{"formula": "Sr2Zn2Bi3", "sg": "C2/m", "xc": "r2SCAN+rVV10", "nearest neighbours (Zn–Bi) [Å]": 2.78, "nearest neighbours (Sr–Bi) [Å]": 3.32}
{"formula": "SrLaIn", "sg": "P6_3/mmc, No. 194", "xc": "r2SCAN", "resistivity times mean free path along worst axis [×10⁻¹⁶ Ω m²]": 254}
{"formula": "LaNi2Al", "sg": "P6_3/mmc, No. 194", "xc": "r2SCAN", "absorption of a small sphere in water (400 to 700 nm) [μm²/μm³]": 19, "absorption of a small sphere in water (700 to 1350 nm) [μm²/μm³]": 6.0}
{"formula": "MgV4Rh5", "sg": "P4/mmm", "xc": "r2SCAN", "mean Bader basin volume (Mg) [Å³]": 5.3, "mean Bader basin volume (V) [Å³]": 9.7, "mean Bader basin volume (Rh) [Å³]": 18.9}
{"formula": "CaIrCuSi2", "sg": "I-4m2, No. 119", "xc": "r2SCAN", "shear modulus [GPa]": 58.7, "Young's modulus [GPa]": 152, "Poisson ratio": 0.30, "density [g/cm³]": 7.12, "hydrostatic bulk modulus [GPa]": 125, "universal anisotropy index": 0.46}
{"formula": "Cu2Pd3Se8", "sg": "C2/m, No. 12", "xc": "HSE06", "calculated band gap [eV]": 0.0}
{"formula": "NbRhPdPt", "sg": "I-4m2, No. 119", "xc": "r2SCAN", "absorption of a small sphere in water (400 to 700 nm) [μm²/μm³]": 6.4, "absorption of a small sphere in water (700 to 1350 nm) [μm²/μm³]": 4.0}
{"formula": "La5B2N6", "sg": "C2/m, No. 12", "xc": "r2SCAN", "unscreened plasma energy of free electrons [eV]": 1.91, "least unscreened plasma energy over polarisations [eV]": 1.11, "lowest plasmon [eV]": 0.85, "interband onset [eV]": 0.97, "width of clear window above plasmon [eV]": 0.11, "sunlight absorbed by an opaque piece [%]": 74}